Simulation summary

crystal  symmetry  system  functional  remark  result
MoP  P-6m2  molybdenum-site silver  DFT-r2SCAN  -  Ag Bader charge 0.23 e; μ(Ag) 0 μB; relaxation volume ΔV_rel 6.3 Å^3; shortest Ag-P interatomic distance 2.55 Å; shortest Ag-Mo interatomic distance 3.19 Å
one additional Ag atom in an amorphous borosilicate network with four B atoms per 15 Si atoms  -  q = +1, mean over supercells  DFT-r2SCAN  the glass is a bond-switching model  Bader charge of Ag at the transition state of migration 0.75 e; total magnetisation at the diffusion saddle point 0.0 μB; closest-atom distance from Ag in the transition-state configuration for migration 2.27 Å; saddle-point strain energy of the amorphous network during migration 0.44 eV